crystal, system, functional, remark, harmonic frequency [cm-1]
OH-terminated amorphous SiO2 (4.1 OH nm⁻²), "band of the O-H stretch of hydrogen-bonded OH bonded to Si (one mode per cell) at the reacting site after the step O-H* + (O)2Hf(C5H5)(NMe2)* → (O)3Hf(C5H5)* + HNMe2 (earlier: HfCp(NMe2)3 binds at O-H and loses NMe2 as HNMe2, then the grafted group loses NMe2 as HNMe2 to another O-H), 1.5 nm² surface cell", DFT-PBEsol, "such values missed their lab check in r2SCAN+rVV10; one small patch, and a learned potential made the glass; the product may have lower forms", 3456